Computed values

| Compound | Symmetry | System | Functional | Remark | Result | lab value |
|---|---|---|---|---|---|---|
| BeCN2 | I-4m2 | - | PBEsol | - | enthalpy of formation -0.49 eV/atom | - |
| Y2IrNi3 | R-3m | neutral Ir-site vacancy (VIr), 24-atom supercell | PBEsol+DMFT | - | largest local d moment surviving at long times in the paramagnet 0.088 μB; maximum equal-time d-shell moment 1.032 μB | - |
| Cs3SO4F | P-43m | - | HSE06 | - | mean atomic volume 23.6 Å³/atom | - |
| 2H-SnS2 | P-3m1 | sheet, 1 layer | PBEsol+D3 | - | energy of cleavage 0.42 J m⁻² | - |
| MgTiNi2Sb2 | I-42d | - | r²SCAN+rVV10 | doubtful: it includes the strain energy of another functional's geometry | enthalpy of formation -0.62 eV/atom | - |
| TaMnFeSn | F-43m | neutral Fe-on-Sn antisite, 32-atom cell, from the pure elements | rev-vdW-DF2 | doubtful: it includes the strain energy of another functional's geometry | defect formation energy 1.30 eV | - |
| Ti2CrMnO8 | Cm | - | r2SCAN | - | magnetic moment per atom 0.42 μB/atom | - |
| CoGaSn | F-43m | Pb substituting for Ga, 1 in 8 | PBEsol | - | D(E) averaged from about 0.4 eV below to about 0.4 eV above EF 0.714 states/eV per atom | - |
| ThZn4 | I4/mmm | (100) surface, 4.2 Å film | optPBE-vdW | - | vacuum work function 4.27 eV | - |
| LuSeO3F | P21/m | - | r²SCAN+rVV10 | - | mean atomic volume 15.7 Å³/atom | - |
| BaAuGe | P213 | In at the Au position (InAu), 1 of 8 replaced | HSE06 | - | D(E) averaged from about 0.4 eV below to about 0.4 eV above EF 0.396 states/eV per atom | - |
| AgCuCdSiS4 | I-4 | - | HSE06 | - | theoretical widest gap in the density of states around EF 2.124 eV; theoretical energy of the lowest unoccupied state relative to the highest occupied state 2.124 eV | - |
| InGaAsSb | P4mm | (110) surface, 13.4 Å thick film | r2SCAN | - | vacuum work function 4.35 eV | - |
| W2Mo4AlGa | Pmmm | - | AM05 | doubtful: it includes the strain energy of another functional's geometry | enthalpy of formation -0.16 eV/atom | - |
| lithium aluminum selenide (LiAlSe2) | I-42d | (110) surface, 4.1 Å thick film | r2SCAN | - | electron affinity 2.83 eV | - |
| NbVO5 | Pmn21 | Hf at the Nb position (Hf_Nb), doped with 25% hafnium | r2SCAN | - | total spin magnetic moment of the cell 1 μB; largest single-site spin moment (m_max) 0.787 μB | - |
| neptunium monosulfide (NpS) | Pm-3m | neutral S-site vacancy (VS), 32-atom supercell | PBEsol | - | mean outward displacement of first-shell atoms from the defect site 0.004 angstrom; largest displacement of a host atom 0.066 angstrom | - |
| HfAgZn | P-6m2 | (11-20) surface, 6.8 Å film | r2SCAN | - | E_surf 1.66 J m⁻² | - |
| NiTi martensite | - | (001) surface, 4.6 Å thick film | PBEsol | - | theoretical Eg 0.00 eV | bulk NiTi (martensite, P21/m): band gap = 0 eV (metallic, no gap) |
| CuPN2 | I-42d | Pt at the Cu position (PtCu), 1 of 8 replaced | N12 | - | total spin magnetic moment of the cell 0.999 μB; largest single-site spin moment (m_max) 0.530 μB | - |
| Y8Bi2TeS5 | Immm | - | r2SCAN | - | mean atomic volume 24.9 Å³/atom | - |
| Mg13Ag2 | P-1 | Cu at the Ag position (CuAg), 1 of 6 replaced | PBEsol | - | substitution energy 0.49 eV | - |
| IrCo7Ni2 | C2/m | (100) surface, 18.7 Å thick film | PBEsol | - | magnetic moment per atom 1.31 μB/atom | - |
| thiogallate-type cadmium thioaluminate | - | Zn at the Al position (ZnAl) (site 2 of 2), 1 of 10 replaced | r2SCAN | - | unit-cell edge length a 5.609 angstrom; length of lattice vector c 10.15 angstrom; ⟨d⟩ from the doped site to its 4 NNs 2.324 angstrom; relative variation of the volume per atom 0.379 % | - |
| YAuSi | P63/mmc | - | rev-vdW-DF2 | - | D(E) averaged from about 0.4 eV below to about 0.4 eV above EF 0.444 states/eV per atom | - |
| PtPdAgAl | P4mm | - | PBEsol | - | D(E) averaged from about 0.4 eV below to about 0.4 eV above EF 0.263 states/eV per atom | - |
| MgBi2F12 | P-1 | Cl at the F position (ClF) (site 4 of 6), 1 of 24 replaced | r²SCAN+D3(BJ)-ATM | - | substitution energy 2.37 eV | - |
| In4Al2N5As | Cm | neutral In-site vacancy (VIn) (site 1 of 4), vs. pure elements, 36 atoms/cell | PBEsol | - | defect formation energy 3.11 eV | - |
| Sc4TaP5 | Immm | - | LDA | - | D(E) averaged from about 0.4 eV below to about 0.4 eV above EF 0.307 states/eV per atom | - |
| beta-LiSn | - | - | PET-MAD-S 1.6 (machine-learned potential) | - | enthalpy of formation -0.34 eV/atom | LiSn (ζ): formation enthalpy = -70.2 kJ/mol |
| MgScGa | Pnma | (001) surface, 16.6 Å thick film | LDA | - | D(E) averaged from about 0.2 eV below to about 0.2 eV above EF 0.749 states/eV per atom | - |
| RhPt4Al5 | P4/m | - | PBEsol | - | incompressibility 194 GPa | - |